DFT results

Ra₂LaAsO₆ (Fm3̄m) was studied in GGA-PBEsol, where its static dielectric constant equals 22.3.